First-principles data

We ran DFT (r2SCAN) on the (0001) surface of Bi3SeBr7 (P3m1) and found that its γ_surf is 0.02 J/m2.
We ran DFT (r2SCAN) on a (111) slab of LaAl3C3 (Pnma) and found that its γ_surf is 1.28 J/m2.
When a (105) slab of molybdenum monocarbide (MoC) (I4_1md) is calculated with DFT (r2SCAN), the γ_surf is 3.46 J/m2.
We ran r²SCAN+rVV10 on the (001) surface of AgInSnSe2S2 (Imma) (remark: may be polar) and found that its γ_surf is 0.60 J/m2.